Relaxed structures from a DFT study of the step HfCl4 → HfCl3* + Cl* on bare monoclinic ZrO2(-111)

They can include metastable forms, forms that only their symmetry keeps from distorting, and reference structures, such as a clean host or a free molecule. Many lattices were held, and may come from another functional. Learned potentials proposed many of the starting structures, and made any amorphous part.

A slab (4 Cl, 1 Hf, 72 O and 36 Zr atoms), relaxed in r2SCAN+rVV10 with the first 36 atoms held:
113
Lattice="11.9703 0 0 -4.9808 11.1149 0 0 0 22" pbc="T T F"
O 8.003 3.232 4.75
O 2.352 6.937 4.75
O -3.298 10.642 4.75
O 10.682 0.442 5.196
O 5.031 4.147 5.196
O -0.619 7.852 5.196
O 4.436 0.532 5.287
O -1.214 4.237 5.287
O 5.106 7.942 5.287
Zr 9.528 2.347 5.649
Zr 3.877 6.052 5.649
Zr -1.773 9.757 5.649
O 8.232 0.659 5.677
O 2.582 4.364 5.677
O -3.069 8.069 5.677
O 1.8 2.027 5.892
Zr 3.832 2.599 5.905
O 8.12 5.732 5.892
Zr -1.819 6.304 5.905
O 2.47 9.437 5.892
Zr 4.501 10.009 5.905
Zr 6.307 0.128 6.181
Zr 0.589 0.353 6.178
Zr 0.657 3.833 6.181
Zr 6.909 4.058 6.178
Zr 6.976 7.538 6.181
Zr 1.258 7.763 6.178
O 5.876 2.143 6.698
O 0.226 5.848 6.698
O 6.546 9.553 6.698
O -0.562 2.257 6.899
O 5.758 5.962 6.899
O 0.108 9.667 6.899
O 8.593 3.098 7.248
O 2.943 6.803 7.248
O -2.708 10.508 7.248
O 3.776 2.948 7.885
O -1.88 6.665 7.893
O 4.442 10.384 7.885
O 6.69 0.214 8.263
O 1.046 3.927 8.26
O 7.365 7.618 8.268
O 0.238 0.3 8.496
O 6.572 4.01 8.487
O 0.91 7.714 8.485
Zr 5.552 2.062 8.802
Zr -0.119 5.776 8.797
Zr 6.213 9.482 8.819
O -1.405 4.176 8.934
O 4.929 7.868 8.938
O 4.253 0.47 8.998
Zr 6.049 5.993 9.038
Zr 0.364 9.713 9.035
Zr -0.257 2.296 9.051
Zr 2.982 7.294 9.232
Zr 8.621 3.603 9.272
O 4.083 5.438 9.335
O -1.573 9.128 9.324
Zr -2.708 10.999 9.28
O 9.767 1.723 9.392
Zr 8.469 0.141 9.516
Zr 2.796 3.828 9.504
Zr -2.866 7.551 9.534
O 1.808 1.882 9.818
O 8.103 5.6 9.836
O 2.429 9.306 9.794
O 7.314 1.969 10.054
O 1.658 5.7 10.054
O -4.003 9.384 10.066
O 4.588 3.009 10.376
O -1.095 6.643 10.419
O 5.148 10.269 10.404
O -0.169 2.936 11.025
O 6.053 6.437 11.089
O 0.383 10.107 11.113
O 8.868 3.66 11.408
O 3.292 7.419 11.39
O -2.341 11.023 11.43
O 2.49 3.762 11.611
O 8.13 0.013 11.675
O -3.229 7.471 11.651
Zr 2.098 9.167 11.912
O 0.154 0.222 11.966
Zr 7.796 5.513 12.113
Zr 2.062 5.774 12.129
Zr 1.452 1.845 12.154
Zr 7.678 2.061 12.186
Zr -3.608 9.484 12.246
O 5.696 1.441 12.371
Zr 4.543 3.289 12.359
Zr -1.109 6.99 12.397
O 0.938 7.58 12.423
Zr 5.265 10.816 12.402
O 6.56 3.835 12.502
Zr -1.16 3.57 12.626
O 0.18 5.247 12.696
Zr 5.188 7.193 12.707
O 6.342 8.992 12.658
Zr -0.629 10.974 12.682
O 9.684 1.705 12.822
O -1.539 8.959 12.848
O 3.927 5.406 13.013
O 3.366 1.798 13.074
O -2.313 5.431 13.09
O 3.673 9.124 13.382
O 0.327 2.62 13.542
O 6.702 6.36 13.572
O 1.189 10.137 13.661
Cl -3.117 10.744 14.416
Hf 2.786 10.224 14.81
Cl 7.378 1.556 14.939
Cl 5.197 10.856 15.137
Cl 2.254 8.937 16.663

A slab (4 Cl, 1 Hf, 72 O and 36 Zr atoms), relaxed in rev-vdW-DF2 with the first 36 atoms held:
113
Lattice="11.9703 0 0 -4.9808 11.1149 0 0 0 22" pbc="T T F"
O 8.003 3.232 4.75
O 2.352 6.937 4.75
O -3.298 10.642 4.75
O 10.682 0.442 5.196
O 5.031 4.147 5.196
O -0.619 7.852 5.196
O 4.436 0.532 5.287
O -1.214 4.237 5.287
O 5.106 7.942 5.287
Zr 9.528 2.347 5.649
Zr 3.877 6.052 5.649
Zr -1.773 9.757 5.649
O 8.232 0.659 5.677
O 2.582 4.364 5.677
O -3.069 8.069 5.677
O 1.8 2.027 5.892
Zr 3.832 2.599 5.905
O 8.12 5.732 5.892
Zr -1.819 6.304 5.905
O 2.47 9.437 5.892
Zr 4.501 10.009 5.905
Zr 6.307 0.128 6.181
Zr 0.589 0.353 6.178
Zr 0.657 3.833 6.181
Zr 6.909 4.058 6.178
Zr 6.976 7.538 6.181
Zr 1.258 7.763 6.178
O 5.876 2.143 6.698
O 0.226 5.848 6.698
O 6.546 9.553 6.698
O -0.562 2.257 6.899
O 5.758 5.962 6.899
O 0.108 9.667 6.899
O 8.593 3.098 7.248
O 2.943 6.803 7.248
O -2.708 10.508 7.248
O 3.772 2.946 7.893
O -1.885 6.664 7.901
O 4.438 10.384 7.894
O 6.694 0.215 8.269
O 1.048 3.929 8.266
O 7.368 7.62 8.275
O 0.236 0.298 8.506
O 6.569 4.008 8.497
O 0.909 7.712 8.495
Zr 5.551 2.06 8.808
Zr -0.122 5.776 8.803
Zr 6.212 9.481 8.827
O -1.409 4.173 8.945
O 4.925 7.866 8.949
O 4.249 0.469 9.008
Zr 6.05 5.996 9.048
Zr 0.369 9.716 9.047
Zr -0.255 2.299 9.061
Zr 2.975 7.287 9.245
Zr 8.614 3.595 9.286
O 4.083 5.434 9.345
O -1.573 9.124 9.335
Zr -2.713 10.992 9.292
O 9.767 1.72 9.403
Zr 8.469 0.137 9.536
Zr 2.795 3.823 9.522
Zr -2.868 7.548 9.555
O 1.805 1.88 9.833
O 2.427 9.304 9.81
O 8.1 5.597 9.852
O 7.308 1.962 10.077
O 1.652 5.694 10.074
O -4.008 9.38 10.088
O 4.589 3.002 10.397
O -1.094 6.637 10.44
O 5.15 10.263 10.425
O -0.175 2.93 11.049
O 6.047 6.432 11.112
O 0.378 10.104 11.134
O 8.868 3.656 11.428
O 3.293 7.416 11.408
O -2.341 11.024 11.45
O 2.486 3.754 11.635
O 8.127 0.004 11.702
O -3.232 7.464 11.677
Zr 2.097 9.164 11.939
O 0.15 0.215 12
Zr 7.792 5.507 12.138
Zr 1.449 1.84 12.18
Zr 7.677 2.056 12.216
Zr 2.061 5.772 12.154
Zr -3.608 9.483 12.278
O 5.694 1.433 12.401
Zr 4.538 3.28 12.386
Zr -1.114 6.979 12.425
Zr 5.256 10.802 12.435
O 6.556 3.83 12.536
O 0.934 7.576 12.458
Zr -1.164 3.561 12.66
O 0.179 5.238 12.73
Zr 5.182 7.185 12.74
O 6.343 8.983 12.696
Zr -0.634 10.966 12.718
O 9.68 1.697 12.861
O -1.541 8.951 12.882
O 3.36 1.792 13.119
O -2.32 5.42 13.131
O 3.92 5.399 13.052
O 3.674 9.109 13.416
O 0.326 2.609 13.582
O 6.7 6.349 13.611
O 1.182 10.132 13.696
Cl -3.11 10.732 14.453
Hf 2.784 10.215 14.856
Cl 7.378 1.554 14.975
Cl 5.202 10.848 15.174
Cl 2.251 8.923 16.714

A slab (4 Cl, 1 Hf, 72 O and 36 Zr atoms), relaxed in PBEsol with the first 36 atoms held:
113
Lattice="11.9703 0 0 -4.9808 11.1149 0 0 0 22" pbc="T T F"
O 8.003 3.232 4.75
O 2.352 6.937 4.75
O -3.298 10.642 4.75
O 10.682 0.442 5.196
O 5.031 4.147 5.196
O -0.619 7.852 5.196
O 4.436 0.532 5.287
O -1.214 4.237 5.287
O 5.106 7.942 5.287
Zr 9.528 2.347 5.649
Zr 3.877 6.052 5.649
Zr -1.773 9.757 5.649
O 8.232 0.659 5.677
O 2.582 4.364 5.677
O -3.069 8.069 5.677
O 1.8 2.027 5.892
Zr 3.832 2.599 5.905
O 8.12 5.732 5.892
Zr -1.819 6.304 5.905
O 2.47 9.437 5.892
Zr 4.501 10.009 5.905
Zr 6.307 0.128 6.181
Zr 0.589 0.353 6.178
Zr 0.657 3.833 6.181
Zr 6.909 4.058 6.178
Zr 6.976 7.538 6.181
Zr 1.258 7.763 6.178
O 5.876 2.143 6.698
O 0.226 5.848 6.698
O 6.546 9.553 6.698
O -0.562 2.257 6.899
O 5.758 5.962 6.899
O 0.108 9.667 6.899
O 8.593 3.098 7.248
O 2.943 6.803 7.248
O -2.708 10.508 7.248
O 3.773 2.939 7.879
O -1.884 6.656 7.886
O 4.439 10.373 7.88
O 6.688 0.212 8.255
O 1.04 3.927 8.252
O 7.359 7.618 8.261
O 0.238 0.297 8.484
O 6.571 4.006 8.477
O 0.912 7.712 8.475
Zr 5.549 2.053 8.787
Zr -0.124 5.772 8.781
Zr 6.209 9.477 8.805
O -1.408 4.172 8.935
O 4.926 7.865 8.94
O 4.251 0.466 8.99
Zr -0.259 2.296 9.035
Zr 6.048 5.993 9.023
Zr 0.366 9.715 9.027
Zr 2.975 7.289 9.226
Zr 8.612 3.596 9.265
O 4.082 5.435 9.322
O -1.575 9.126 9.307
Zr -2.714 10.995 9.269
O 9.763 1.722 9.37
Zr 8.471 0.143 9.512
Zr 2.794 3.829 9.495
Zr -2.868 7.556 9.527
O 1.8 1.881 9.804
O 8.098 5.596 9.823
O 2.422 9.305 9.786
O 7.312 1.962 10.041
O 1.658 5.696 10.036
O -4.004 9.383 10.052
O 4.582 3.004 10.353
O -1.1 6.648 10.394
O 5.154 10.28 10.387
O -0.175 2.917 11.01
O 6.052 6.432 11.068
O 0.374 10.106 11.1
O 8.86 3.651 11.394
O 3.282 7.415 11.377
O -2.351 11.019 11.406
O 2.483 3.758 11.59
O -3.235 7.463 11.63
O 8.126 0.007 11.656
Zr 2.087 9.161 11.898
O 0.153 0.207 11.981
Zr 1.443 1.837 12.129
Zr 7.791 5.5 12.08
Zr 2.061 5.775 12.101
Zr 7.676 2.054 12.168
Zr -3.607 9.483 12.225
Zr 4.538 3.279 12.325
O 5.69 1.439 12.364
Zr -1.117 6.977 12.365
O 0.929 7.572 12.405
Zr 5.254 10.801 12.387
O 6.554 3.826 12.471
Zr -1.162 3.562 12.601
O 6.341 8.98 12.644
O 0.174 5.24 12.661
Zr 5.19 7.177 12.68
Zr -0.643 10.969 12.661
O 9.683 1.696 12.794
O -1.548 8.949 12.81
O 3.358 1.793 13.034
O 3.924 5.4 12.978
O -2.315 5.422 13.053
O 3.668 9.123 13.354
O 0.321 2.617 13.518
O 6.695 6.337 13.543
O 1.178 10.136 13.636
Cl -3.053 10.751 14.372
Hf 2.784 10.234 14.776
Cl 7.395 1.556 14.893
Cl 5.19 10.858 15.096
Cl 2.27 8.996 16.662
